When the reaction Cl* + H* → HCl(g) (recombinative desorption) at the two atoms of one dimer (Si-Cl and Si-H) on otherwise H-covered Si(001)-2×1, strained by −1.5% in its plane (2.29 nm² cell) is calculated with transition-state theory on RPBE//r2SCAN+rVV10 (remark: r2SCAN+rVV10 missed its lab check on barriers; the products lie above the transition state; the saddle may be that of another motion), the log10 k (k in s⁻¹) at 400 °C is -4.1, the log10 k (k in s⁻¹) at 600 °C is 0.2, the log10 k (k in s⁻¹) at 800 °C is 3.0 and the log10 k (k in s⁻¹) at 1000 °C is 4.8.
When the reaction O-H* + SiMeCl3 → O-SiMeCl2* + HCl (first ligand exchange) on α-cristobalite SiO2(101) with 4.9 single silanols per nm² (1.63 nm² cell) is calculated with transition-state theory on HSE06-D3(BJ)//r2SCAN+rVV10 (remark: r2SCAN+rVV10 missed its lab check on barriers), the log_10 k(300 °C) for barrier crossing by the adsorbed reactant (k in s⁻¹) is 3.7 and the log_10 k(400 °C) for barrier crossing by the adsorbed reactant (k in s⁻¹) is 4.9.
We ran transition-state theory on rev-vdW-DF2//r2SCAN+rVV10 on the reaction SiH3Cl(g) → SiH3* + Cl* (dissociative adsorption; SiH3 goes to the Ge atom and Cl to the Si atom) at the two atoms of one dimer (bare Si and bare Ge) on otherwise H-terminated Si(001)-(2×1) (2.36 nm² supercell) (remark: r2SCAN+rVV10 missed its lab check on barriers) and found that its base-10 logarithm of the rate constant (s⁻¹) at 800 °C, with the adsorbed state as the initial state is 10.6 and its base-10 logarithm of the rate constant (s⁻¹) at 1000 °C, with the adsorbed state as the initial state is 10.8.